We ran HSE on the vacancy-N pair (VO–NO) in IGZO (InGaZnO4) in P2/m (Ga and Zn ordered in rows, charge 0, spin 1/2, on the O site with 2 Ga and 2 Zn at a mean 1.99 Å and the O site with 2 Ga and 2 Zn at a mean 2.03 Å, about C1 symmetry, nucleus: Zn with 4 O at 1.96 to 2.17 Å, 3.32 Å from the atom with the most spin) (remark: this charge is never the stable one; the isotropic part lacks core polarization) and found that its isotropic part of the zinc-67 hyperfine coupling is 87.6 MHz and its ⁶⁷Zn anisotropic hyperfine constant b (A∥ = a + 2b) is 4.45 MHz.
We ran r²SCAN on HSE06 geometries on the vacancy-Cu pair (VO–CuZn) in wurtzite zinc oxide in P6_3mc (charge +2, spin 1/2, about Cs symmetry, nucleus: Zn with 4 O at 1.95 to 2.01 Å, 3.15 Å from the atom with the most spin, mean of 2 alike) (remark: the isotropic part lacks core polarization) and found that its isotropic part of the zinc-67 hyperfine coupling is -1.16 MHz and its ⁶⁷Zn anisotropic hyperfine constant b (A∥ = a + 2b) is 1.22 MHz.